crystal, case, functional, remark, result
N vacancy in an a-HfO₂ stack contacted on both sides by TaN(001) electrodes, "in the electrode, 4.5 Å from interface 1, coordinated by 6 Ta, 8.0×10¹³ cm⁻²", HSE, one site in one model; not checked against measurements, "defect formation energy at the electrode Fermi level, referenced to N₂ molecules 0.81 eV"
oxygen vacancy in TiN(001)/m-HfO₂(010)/TiN(001) stack (+7.5 O/nm²), "2.1 Å from the outermost electrode layer at interface 2, site with 2 Hf + 1 Ti nearest neighbours, areal density 9.4×10¹³ cm⁻²", r²SCAN, one site in one model; includes a wider rearrangement of the stack; not checked against measurements, "defect formation energy at the electrode Fermi level, referenced to O₂ molecules 2.83 eV; scavenging energy of this site's O into the electrode onto an inner N site, the displaced N moving towards or into the interface (negative if favorable) 2.13 eV; O scavenging energy, site to pre-existing electrode N vacancy (negative if favorable) -2.36 eV; ΔE(O: this site → nearer interface), negative if favorable 0.52 eV"
substitutional Cl at the O site in amorphous Al₂O₃ between two Mo(110) electrodes, "1.8 Å from the outermost electrode layer at interface 1, site with 1 Al + 3 Mo nearest neighbours, areal density 8.9×10¹³ cm⁻²", HSE, one site in one model; includes another atom's leaving its site; includes a wider rearrangement of the stack; not checked against measurements, "formation energy at the metal gate Fermi level, chemical potentials from Cl₂ and O₂ molecules 2.91 eV"
O vacancy in an a-ZrO₂ stack contacted on both sides by TiN(001) electrodes, "in the a-ZrO₂ dielectric, 6.0 Å from the terminating plane of the electrode at interface 1, first shell of 3 Zr, density per area 8.6×10¹³ cm⁻²", r²SCAN, one site in one model; only metastable here; includes a wider rearrangement of the stack; a lone defect's would differ; not checked against measurements, "defect formation energy at the electrode Fermi level, referenced to O₂ molecules 4.99 eV; O scavenging energy, site to electrode interstitial (negative if favorable) 6.61 eV; O scavenging energy, site to pre-existing electrode N vacancy (negative if favorable) 0.37 eV"
O on N's site in a stack of orthorhombic Hf0.5Zr0.5O2 between TiN(111) electrodes with 5.6 more O per nm², "in the electrode, 3.5 Å from interface 1, coordinated by 6 Ti, 6.3×10¹³ cm⁻²", r²SCAN, one site in one model; not checked against measurements, "formation energy at the metal gate Fermi level, chemical potentials from O₂ and N₂ molecules -1.89 eV"
C on O's site in a stack of monoclinic HfO₂(010) between Pt(111) electrodes, "1.3 Å from the outermost electrode layer at interface 1, site with 2 Hf + 1 Pt nearest neighbours, areal density 9.4×10¹³ cm⁻²", HSE, one site in one model; the defect moves or rebonds away from this site; run without spin; not checked against measurements, "defect formation energy (DFE) at the electrode's EF, w.r.t. C(graphite) and molecular O₂ 3.11 eV"
interstitial H in a stack of monoclinic HfO₂(010) sandwiched between Mo(110) electrodes, "d = 1.2 Å from the electrode's outermost plane, interface 1, 9.4×10¹³ cm^-2", r²SCAN, one site in one model; not checked against measurements, "defect formation energy at the electrode Fermi level, referenced to H₂ molecules -0.65 eV"
Si site occupied by Ti in a stack of amorphous SiO₂ between two TiN(001) contacts with an extra 1.7 O per nm², "2.1 Å from the outermost electrode layer at interface 1, site with 1 N + 3 O nearest neighbours, areal density 8.6×10¹³ cm⁻²", LAK, one site in one model; not checked against measurements, formation energy at the electrode's Fermi level (against hcp Ti and Si) -1.68 eV
substitutional N on the O site in the W(001)/orthorhombic Hf₀.₅Zr₀.₅O₂/W(001) stack, "1.9 Å from the outermost electrode layer at interface 1, site with 2 Hf + 1 W nearest neighbours, areal density 7.5×10¹³ cm⁻²", LAK, one site in one model; not checked against measurements, "formation energy at the metal gate Fermi level, chemical potentials from N₂ and O₂ molecules 2.85 eV"
an O vacancy in a stack of amorphous Al2O3 between TiN(001) electrodes with 5.2 more O per nm², "5.9 Å from the electrode's outer plane at interface 2, in the amorphous Al2O3, at a site bonded to 3 Al, 8.6×10¹³ per cm²", r²SCAN, one site in one model; includes a wider rearrangement of the stack; a lone defect's would differ; not checked against measurements, "defect formation energy at the electrode Fermi level, referenced to O₂ molecules 5.36 eV; O scavenging energy, site to electrode interstitial (negative if favorable) 6.86 eV; O scavenging energy, site to pre-existing electrode N vacancy (negative if favorable) 0.50 eV"
interstitial O in a stack of amorphous SiO₂ between Ru(0001) electrodes with 1.1 more O per nm², "depth in electrode 3.5 Å (from interface 1), sheet density 10.5×10¹³ cm⁻²", LAK, one site in one model; not checked against measurements, "defect formation energy at the electrode Fermi level, referenced to O₂ molecules 0.87 eV"
interstitial H in a stack of amorphous HfO₂ sandwiched between Ti₃AlC(001) electrodes, "d = 0.9 Å from the electrode's outermost plane, interface 1, 7.2×10¹³ cm^-2", LAK, one site in one model; not checked against measurements, "defect formation energy at the electrode Fermi level, referenced to H₂ molecules -0.35 eV"
O vacancy in a stack of amorphous HfO2 and amorphous SiO2 between TiN(001) electrodes with 1.7 more O per nm², "2.1 Å off the electrode's outermost plane at interface 1 (with a-HfO₂), site: 2 Hf + 1 Ti, 8.6×10¹³ per cm²", HSE, one site in one model; the defect moves or rebonds away from this site; not checked against measurements, "defect formation energy at the electrode Fermi level, referenced to O₂ molecules 5.81 eV; O scavenging energy, site to electrode interstitial (negative if favorable) 7.44 eV; O scavenging energy, site to pre-existing electrode N vacancy (negative if favorable) 1.83 eV; ΔE(O: this site → nearer interface), negative if favorable 1.30 eV"